Computed values

Compound & Symmetry & Method & Temperature coefficient of resistance (TCR) at 300 K [% per K] & Volume resistivity at 77 K [μΩ·cm] & ρ_wire (8 nm, 300 K, best of three axes) [μΩ·cm] & Current-weighted carrier mean free path ℓ (300 K) [nm] & Drude relaxation time at 300 K [fs] & Wiedemann–Franz estimate of κe at T = 300 K [W m-1 K-1] \\
\hline
Al3AuY & I4mm, tetragonal & PBEsol+SOC & 0.37 & 3.0 & 44 & 14 & 17 & 41 \\